Calculated properties

ordered Ge1.5Si1.5N4 (Pm) / HSE06@PBE / theoretical band gap: 4.88 eV